Computed values

At the PBEsol level, a-Ta72Al18N10 (amorphized by a melt-quench cycle) (remark: a learned potential made the glass) shows a density of states at the Fermi energy N(EF) of 0.64 states/(eV atom).
According to ωB97M-V//ωB97X-D3(BJ), gaseous Pt(OH)2F4 (remark: the singlet is spin-contaminated, so the true gap may be twice this; strong spin-orbit coupling is left out) has a singlet–triplet energy difference (singlet minus triplet) of 8.1 kJ mol⁻¹.
According to HSE06 on r2SCAN geometries, an O atom (bonded to 2 Ga and 2 Zn; to 2 Ga and 1 Zn without the defect; 3.09 Å from the defect) at interstitial H (charge -1; as a hydroxyl; nearest metals Ga at 2.5 Å, Ga at 2.6 Å, Zn at 2.6 Å, Zn at 2.9 Å and Zn at 3.4 Å) in amorphous Ga-Zn oxide (Ga:Zn = 1:1) (remark: such values missed their lab check; a learned potential made the glass; metals trap two of the electrons; includes a lasting rearrangement of the glass) has an oxygen-17 quadrupolar coupling C_Q of 1.64 MHz.
At the HSE06 level, nitrogen vacancy (V_N) in the vicinity of the Si3N4/Si(001) interface (site with 3 bonded Si neighbours, 0.5 Å into Si from interface 2) (remark: one site in one model; the carrier is trapped on other atoms nearby; its rebonding leaves an atom further out short of a bond; not converged with the cell's size; this method missed its lab check) shows an ε_vert(0→-1) − EV(Si) of 0.78 eV, a Franck-Condon relaxation energy in charge state -1 after the vertical transition from 0 of 0.35 eV and a mass-weighted structural difference between the equilibrium geometries in charge states 0 and -1 of 2.4 amu^½ Å.
At the r²SCAN level, the point defect Ni_Hf in hafnon (hafnium silicate) (spin magnetic moments of 3 and 2 μB in charge states -1 and -2, respectively) (remark: this method missed its lab check) shows an E(−/2−) - E_VBM of 1.31 eV and an E_CBM - E(−/2−) of 4.68 eV.
At the ωB97M-V/SMD//B3LYP-D4 with no outer waters level, [InBr2(H2O)4]+ (solvent: water) (singlet state, octahedral geometry) shows an In charge in Knizia's intrinsic atomic orbital scheme of 1.28 e, an average net charge per Br ligand from IAO population analysis of -0.47 e, a mean IAO fragment charge per aquo ligand of 0.17 e and an IAO partial charge of the most positively charged hydrogen atom of 0.441 e.
At the r2SCAN+rVV10 level, one He atom in silicon-rich hydrogenated amorphous silicon nitride (SiN:H) with 13% H (modelled as Si52N56H16) (at one cell's lowest site, centred 2.14 Å from the nearest atom of the undisturbed glass, closest contact He to H 2.16 Å, at rest) (remark: the glass is a bond-switching model) shows a net Bader charge of the helium atom of -0.02 e, a maximum displacement d_max of any glass atom of 0.06 Å and a glass deformation energy E_def of 0.00 eV.
At the r2SCAN + Landauer transport level, the Σ3 (111) symmetric tilt grain boundary about the [1-10] axis in CsCl-type NiAl, with Sn substituting for Ni (areal solute density 7.04 atoms/nm²) (remark: this method missed its lab check on pure metals' clean boundaries; the solute changed the boundary's structure; may not be converged) shows a segregation-induced change in GB specific resistance of 0.457 fΩ m², an area-specific resistance of 1.16 fΩ m², a mean electron reflection probability of 55.5 % and a conductance per area from the Landauer formula of 0.4801 ×10¹⁵ S/m².
According to BEEF-vdW on rev-vdW-DF2 geometries, an ordered monolayer of the carboxylic acid C13H23F3O2 (R-COOH → RCOO* + ½ H2, R = 12,12,12-trifluorododecyl) on clean Ir(111) (molecular coverage 3.14 nm⁻², 1 per periodic cell) (remark: this kind of calculation missed its lab check; such changes were mostly too negative) has a change in work function after coating (Δφ) of -1.12 eV.
At the PBEsol on HSE06 geometries level, Si on Y's site next to a vacancy of O in cubic Y2O3 (Ia-3) (charge +2, spin 1/2, on the Y site with 6 O at a mean 2.28 Å, about C1 symmetry, nucleus: Y with 5 O at 2.20 to 2.51 Å, 4.01 Å from the atom with the most spin) (remark: hardly checked against measurements for such a metal; the orbital term is left out, and may be large; the isotropic part lacks core polarization) shows an A_iso(⁸⁹Y) of -68.4 MHz and a ⁸⁹Y uniaxial hyperfine constant (A∥ − a_iso)/2 of -4.93 MHz.
At the RPBE ΔSCF on r2SCAN+rVV10 geometries level, an O atom (in C5H7O; bonded to C, and to 3 Ti of the surface) of reacted acetylacetone (enol) (split into C5H7O (on Ti), O (on Ti) and H (on Ti)) on clean Ti(0001) (adsorbate coverage of 0.84 per nm²) (remark: not checked against measurements; other products may be lower) shows a core-level O 1s binding-energy shift (relative to O bonded to C in gaseous Hacac, after adding the adsorbate-free surface's work function) of -1.21 eV.
At the PBEsol on r2SCAN+rVV10 geometries level, a Pca2_1 Hf0.5Zr0.5O2 (001) slab in vacuum (6 cation layers) (polar c axis, alternate Hf and Zr layers, 1 × 2 in-plane cell, OH⁻/H⁺ passivation (2 of each, OH⁻ on the positive face, H⁺ on the negative face), 2 La-for-Hf substitution and 1 O vacancy per 53 Å² cell, dopants in the middle of the film) (remark: not checked against measurements; includes a rearrangement of a face; sensitive to the arrangement of H; its sign can depend on which middle layer the dopants took) shows a dopant-induced shift in the vacuum-level step ΔE_vac (P+ surface minus P− surface) of -1.17 eV.
According to PBEsol on r2SCAN geometries, vacancy-mediated gold diffusion in hafnium (P63/mmc, no. 194) (substituting for Hf, as a complex with a vacant Hf site) (remark: not checked against measurements) has an in-plane migration barrier, (001) plane of 0.83 eV, an upper-bound activation energy for migration in three dimensions of 1.02 eV, a highest transition-state energy among the impurity hops, referenced to the ground-state impurity–vacancy complex of 0.83 eV and a vacancy–solute binding energy, positive for attraction of 0.10 eV.
At the r2SCAN+rVV10//rev-vdW-DF2 level, the reaction SiH3OC(CH3)(CHC(CH3)(O))* → SiH2OC(CH3)(CHC(CH3)(O))* + H* on Rh(100) (remark: the same calculation in rev-vdW-DF2 missed its lab check; it probably has a faster way to split; no saddle, as the path falls straight to the products; a reactant or product has no intact minimum; further bonds break past the saddle) shows a highest energy on the proposed pathway, relative to the vapor-phase reactant of -1.35 eV.
According to HSE06, the point defect Pt_Sn in rutile tin dioxide (P42/mnm, no. 136) (charge +1, spin 1/2, about D2h symmetry, nucleus: Sn with 6 O at 2.06 to 2.11 Å, 3.73 Å from the atom with the most spin, mean of 4 alike) (remark: the isotropic part lacks core polarization) has a principal ¹¹⁹Sn hyperfine coupling constant of smallest magnitude of 7.03 MHz, an A(¹¹⁹Sn) principal value (middle in magnitude) of 7.53 MHz and an A(¹¹⁹Sn) principal value (largest in magnitude) of 8.01 MHz.
According to r2SCAN molecular dynamics, the recoil ejection of Al(NH2) from the surface of AlN(0001) fully capped at the top Al atoms by NH2 (three in four) and NH3 (one in four) (single trajectory, 13.92 eV kick to the whole Al(NH2) group along the outward normal (3 Al-N surface bonds, Al 2.42 Å below the topmost atom), 1.00 nm² cell at 0 K, fragment taken as the kicked atoms with the ligands they carried, less any lost on the way) (remark: may be off, as the trajectory didn't conserve energy well) has a sphere-projected magnetic moment of the leaving fragment at 104.88 fs of 0.23 μB, a sphere-projected magnetic moment of the leaving fragment at 158.88 fs of 0.23 μB, a sphere-projected magnetic moment of the leaving fragment at 205.38 fs of 0.23 μB, a sphere-projected magnetic moment of the leaving fragment at 238.38 fs of 0.27 μB, a sphere-projected magnetic moment of the leaving fragment at 278.69 fs of 0.24 μB and a sphere-projected magnetic moment of the leaving fragment at 327.78 fs of 0.27 μB.